With DFT (r2SCAN), we obtain for Pd2F5 in C2/c a formation enthalpy of -1.4 eV/atom. With DFT (r2SCAN), we obtain for VCaNaO4 in Cmcm a formation enthalpy of -2.8 eV/atom.